DFT results

N1 Nb1 (P-6m2), Sn in solid solution, chemical potentials bounded by the elemental phases or spontaneous vacancy formation, competing compounds not considered / RPBE on r2SCAN geometries (remark: the same calculation in r2SCAN missed its lab check) / equilibrium activation energy of diffusion by Nb vacancies, from its most stable site (Nb-rich) 5.77 eV / equilibrium activation energy of diffusion by Nb vacancies, from its most stable site (N-rich) 3.86 eV